Simulation summary

Calculations on the aqueous oxidation of the Si-As bond of SiH2(OH)-AsH2 (a cluster model of arsenic-doped silicon) by H2O2 (explicit solvation by 3 extra waters, 1 molar etchant, oxidation in more than one elementary step) with r2SCAN-D4/SMD//B3LYP-D4 (remark: this method missed its lab check) yield a free energy of activation ΔG_act (25 °C, max. rise from reactants or any prior minimum) of 55.5 kJ mol⁻¹ and a log10(k_Eyring/s⁻¹) per bond at 25 °C with 1 mol/L etchant of 3.1. Calculations on the Mo-terminated A15 Mo3Al(001) / 8.2 F atoms per nm² / AlMo2-terminated A15 Mo3Al(001) junction (from bottom to top, no twist between close-packed directions) with LAK + Landauer transport (remark: the same calculation in r2SCAN missed its lab check on sharp joins of pure metals; an idealized interface; a lower structure may exist) yield a RA of 3.16 fΩ m², a mean reflection coefficient for electrons of 64.7 % and a Landauer conductance per unit cross-sectional area of 0.2047 ×10¹⁵ S/m². With a collision-limit estimate on PBE0-D3(BJ), we obtain for the gas-phase reaction Zn(dmap)2 → Zn(dmap) + dmap (dmap: 1-dimethylamino-2-propoxo) (remark: not checked against measurements) a log10 k∞ (s⁻¹), upper bound, 200 °C of -21.1, a log10 k∞ (s⁻¹), upper bound, 300 °C of -13.7 and a log10 k∞ (s⁻¹), upper bound, 400 °C of -8.4. With r2SCAN, we obtain for ScRh3C (space group No. 221) (r2SCAN-optimized geometry) (remark: its Fermi surface is small, so slight doping could change this greatly) a vF (Fermi-surface average) of 3.36 ×10⁵ m/s. With HSE06 + Boltzmann transport with a constant mean free path, we obtain for NaCl-type LaS (r2SCAN-optimized geometry) (remark: the same calculation in r2SCAN missed its lab check; without dispersion, so weakly bound layers or chains may lie too far apart) a 295 K ordinary Hall coeff. (low field, − for electrons, + for holes) of -2.77 ×10⁻¹⁰ m³/C. Calculations on a Zn atom (neighbours O at 1.90, 1.92 and 2.11 Å; nearest metal Zn at 2.74 Å; 1.64 Å from the defect) with the most spin in its sphere at an O vacancy (charge +1; the missing O was bonded to 1 Ga and 3 Zn; nearest metals Zn at 1.6 Å, Zn at 1.9 Å, Zn at 2.2 Å, Ga at 3.2 Å and Zn at 3.2 Å) in amorphous GaZnO_x (Ga/Zn = 1/2) with r2SCAN (remark: not checked against measurements; a learned potential made the glass; the isotropic part lacks core polarization; this form is never the stable one in HSE06) yield a zinc-67 isotropic hyperfine constant of 237 MHz, a smallest-magnitude ⁶⁷Zn A-tensor principal component of 225 MHz, an intermediate-magnitude principal value of the ⁶⁷Zn hyperfine tensor of 231 MHz and a principal ⁶⁷Zn hyperfine coupling constant of largest magnitude of 256 MHz. With ωB97M-V//ωB97X-D3(BJ), we obtain for the gas-phase dissociation SnMe3(NMe2)⁺ → SnMe2(NMe2) + CH3⁺ (remark: not checked against measurements) a dissociation energy (T = 0 K) of 5.58 eV. Calculations on initially bare Ag(111), after adsorbing 10.4 I per nm² (0.86 nm² cell) with r2SCAN+rVV10 (remark: a rebuilt layer, which a real surface needn't reach) yield a mean Bader charge before the modification, lifted surface Ag bonded to 4 I of the added atoms of -0.02 e, a mean Bader charge of lifted surface Ag bonded to 4 I from the added atoms, after modification of 0.31 e, a bond length d_avg before modification (unbroken backbonds to Ag neighbors, lifted surface Ag coordinated to 4 added I) of 2.882 Å and a mean length after the modification step of the back bonds to silver that remain intact, at a lifted surface silver atom bonded to 4 of the added iodine atoms of 3.001 Å. With r2SCAN-D4//ωB97X-D3(BJ), we obtain for gaseous CuCp(NH3) (name: ammine(cyclopentadienyl)copper) (remark: not checked against measurements; more diffuse functions might bind the anion more) an AEA of 0.25 eV and a first VDE of the corresponding monoanion of 0.26 eV. With ωB97M-V//ωB97X-D3(BJ), we obtain for the gas-phase dissociation 1,2,4,5-C6H2F4⁺ → C6HF4⁺ (SMILES Fc1[c]c(F)c(F)cc1F) + H (parent molecule: 1,2,4,5-tetrafluorobenzene) (remark: not checked against measurements; a ground state's spin is unsure; spin-contaminated) a dissociation energy (T = 0 K) of 5.30 eV. Calculations on the TS1 structure on the aqueous-phase pathway for Si–O scission of Si(OH)F2-OSiH3 (a molecular model of SiO2) by the HF2⁻ anion (3 further explicit waters, etchant at 1 mol/L, associative path; at this point: Si-F forms) with B3LYP-D4/C-PCM yield a length of the Si–O bond to the leaving group of 1.615 Å, a magnitude of the imaginary wavenumber of 77 cm^-1, a forming Si–F bond distance of 2.393 Å and a bond angle between the attacking and departing groups of 79 °. Calculations on the reaction Ni(acac)2* + H* → Ni(acac)* + Hacac* on Ni/Si-terminated NiSi(111) precovered with 2.6 H per nm² (1.54 nm² cell, Hacac: acetylacetone (enol), acac: acetylacetonate) with harmonic transition-state theory on r2SCAN+rVV10//rev-vdW-DF2 (remark: the same calculation in rev-vdW-DF2 missed its lab check on clean surfaces' barriers; the layer rearranges into a higher form than its reference, and a lower one may exist; only an estimate, as no saddle converged; may be too fast, as any rise to the separated fragments isn't counted) yield a log10 k_fwd (s⁻¹ per site, unit coverages) at 200 °C of -4.2, a log10 k_fwd (s⁻¹ per site, unit coverages) at 300 °C of -1.4 and a log10 k_fwd (s⁻¹ per site, unit coverages) at 400 °C of 0.6. Calculations on gaseous IrHF2 (name: difluorohydridoiridium) with CCSD(T)//ωB97X-D3(BJ) (remark: not checked against measurements) yield an ionisation energy (vertical) of 10.50 eV, an ionization energy (adiabatic) of 10.45 eV, a vertical EA of 2.10 eV, an AEA of 2.45 eV and a first VDE of the corresponding monoanion of 2.76 eV. Calculations on the reaction Hf(MeCp)2Me(OMe) → Hf(MeCp)2(OMe)* + Me* (Hf(MeCp)2Me(OMe) = methoxo(methyl)bis(methylcyclopentadienyl)hafnium) on bare Cu(111) (1.48 nm² cell, gas at 10 Pa) with transition-state theory on rev-vdW-DF2//r2SCAN+rVV10 (remark: this method missed its lab check on sticking probabilities; from a constrained structure, not a true saddle; the product can fall back, so it assumes a further step that takes 1 s; with estimated vibrations) yield a log10 of the net rate per site in s⁻¹ at 150 °C, ignoring competing reactions of -7.8, a log10 of the net rate per site in s⁻¹ at 250 °C, ignoring competing reactions of -9.3, a log10 of the net rate per site in s⁻¹ at 350 °C, ignoring competing reactions of -10.2 and a log10 of the net rate per site in s⁻¹ at 450 °C, ignoring competing reactions of -10.9. With rev-vdW-DF2, we obtain for a single Ag adatom on bare TiN(111), ending in Ti (remark: the same calculation in r2SCAN+rVV10 missed its lab check on metal adatoms; the program warned about an electronic state) an atomic adsorption energy with respect to the isolated atom (negative means binding) of -3.078 eV. With transition-state theory on HSE06-D3(BJ)//r2SCAN+rVV10, we obtain for the reaction O-H* + MoO2Cl2 → O-MoO2Cl* + HCl at a full inhibitor layer of 1,3-diisopropylimidazol-2-ylidene (bound by IiPr → IiPr*; 0.9 per nm²) on amorphous Al2O3 film surface with an areal OH density of 7.2/nm² (10 Pa gas pressure, 1.11 nm² cell) (remark: not checked against measurements; one patch of a glass that a learned potential made; the slab has a lower form; with estimated vibrations) an Arrhenius activation energy at 400 °C, relative to the adsorbed state of 0.79 eV, a log10 k_fwd (k_fwd in s⁻¹, adsorbed reactant) at 400 °C of 7.3, a log10(k_rev/s⁻¹) at 400 °C of 7.0, an Arrhenius-form activation energy for release of the gaseous product from the surface at 400 °C of 0.68 eV, a log10 of the desorption rate constant of the gaseous product in s⁻¹ at 400 °C of 10.1 and a base-10 logarithm of the reactive sticking coefficient, 400 °C of 0.0.